DFT results

Mg2SiO4 (space group P-3m1), N substituting for O (site 2 of 2), 6.25% N by DFT (PBEsol) → computed widest gap near the Fermi level 2.985 eV, computed gap between filled and empty levels 0.447 eV; vs measured: undoped Mg2SiO4 (forsterite, Pnma): band gap = 8.7 eV (300 K, normal-incidence specular reflectance)
SnSb2Te4 (space group R-3m, no. 166) by PET-OMAD-S (machine-learned potential) (remark: doubtful: it includes the strain energy of another functional's geometry) → formation energy -0.17 eV/atom; vs measured: formation enthalpy = -143.6 kJ/mol (298 K, EMF measurements)
L10 AgAu by PET-OMat-S (machine-learned potential) → energy of mixing from Au and Ag in the Fm-3m structure -73.76 meV/atom
massicot (PbO), free-standing 2D crystal, number of layers: 1 by PBE+D3(BJ) → computed band gap 2.68 eV; vs measured: bulk PbO (orthorhombic, Pbcm): band gap = 2.7 eV (indirect)
MoSeTe (space group P6_3mc, no. 186) by PET-OMat-S+D3(BJ) (machine-learned potential) → shear modulus (Hill average) 34.79 GPa, Young's modulus (Hill average) 86.62 GPa, elastic constant C11 162.2 GPa, elastic constant C12 33.90 GPa, elastic constant C13 16.99 GPa, elastic constant C33 81.46 GPa
BiSb3Se4Te2, free-standing 2D crystal by DFT (PBEsol) → lattice constant a 4.100 Å, lattice constant b 7.112 Å, height between the outermost atoms 7.187 Å
Al3InC2O2 (space group P3m1, no. 156) by SevenNet-0 (machine-learned potential) → elastic constant C44 50.65 GPa, highest zone-centre vibration of the computed cell 816.8 cm⁻¹, Poisson's ratio (Hill average) 0.337, longitudinal speed of sound in a polycrystal 7.041 km/s, transverse speed of sound in a polycrystal 3.494 km/s, elastic Debye temperature 498.7 K
Pd (space group Fm-3m), (110) surface, 8.2 Å film by LDA (VWN) (remark: doubtful: it includes the strain energy of another functional's geometry) → surface energy 2.26 J/m2; vs measured: Pd (fcc, Fm-3m): mean surface energy = 2.1 J/m²
L12-ordered Fe3Pt(111), t_film = 8.6 Å by DFT (PBEsol) → work function 4.92 eV
Ru2Pt2NiAl5 (space group P4mm, no. 99), neutral missing ruthenium atom (next to 8 Al, 1 Pt and 5 Ru), relative to the pure elements, supercell of 40 atoms by DFT (r2SCAN) (remark: doubtful: it includes the strain energy of another functional's geometry) → formation energy 1.77 eV
CdI2-type SnSe2, neutral tin on the selenium site, Se-rich limit, 27-atom supercell by r2SCAN+D3(BJ) → formation energy 3.62 eV
Na3CuO2 (space group C2/c), Ca substituting for Na (4-fold site), 1 in 12 by DFT (PBEsol) → computed widest gap near the Fermi level 1.033 eV, computed gap between filled and empty levels 0.000 eV
SnGe4 (space group Cm), Sb substituting for Sn (site 1 of 2), 1 in 6 by DFT (PBE) → lattice constant a 7.336 Å, lattice constant b 4.218 Å, mean distance from the doped site to its 4 nearest neighbours 2.687 Å, change in volume per atom 0.740 %
Ca2N(11-20) (space group R-3m, no. 166), t_film = 9.0 Å by r2SCAN+D4 → density of states within about 0.2 eV of the Fermi level 0.296 states/eV per atom
BiCuSeO(100) (space group P4/nmm, no. 129), t_film = 7.9 Å by DFT (r2SCAN) → ionization energy 4.40 eV
KCl, (110) film, about 8 Å thick, with Rb for the outermost K by DFT (r2SCAN) → electron affinity 0.62 eV
ScGe2SbTe5 (space group P3m1, no. 156), neutral germanium on the tellurium site (next to 6 Ge), relative to the pure elements, supercell of 36 atoms by DFT (LDA) (remark: doubtful: it includes the strain energy of another functional's geometry) → formation energy 1.90 eV
Ta (space group Im-3m, no. 229) by DFT (LDA) → density of states within about 0.4 eV of the Fermi level 1.336 states/eV per atom
HfSeTe, selenium-site sulfur in a sheet, 1 out of 12 by DFT (PBEsol) → work function 4.78 eV
HfZr2SnS8 (space group C2/m), neutral S vacancy (next to 1 Hf, 1 Sn and 1 Zr), 24-atom cell, from the pure elements by MACE-MPA-0 (machine-learned potential) → formation energy 1.23 eV
Ti3CN2 (space group P-3m1, no. 164) by DFT (r2SCAN) → lattice constant a 3.019 Å, lattice constant c 7.401 Å
Mg2SiGeO6 (space group R3, no. 146) by DFT (LDA) (remark: doubtful) → hole mass (harmonic mean over directions) 2.186 m_e
Pb2SnTiO6 (space group R3m, no. 160), neutral tin on the lead site (site 1 of 2), relative to the pure elements, supercell of 30 atoms by DFT (PBEsol) → formation energy 0.27 eV
SnPtSSe3 (space group P3m1, no. 156), sulfur-site bismuth, 1 out of 4 by PBE+D3(BJ) (remark: doubtful) → density of states within about 0.4 eV of the Fermi level 0.250 states/eV per atom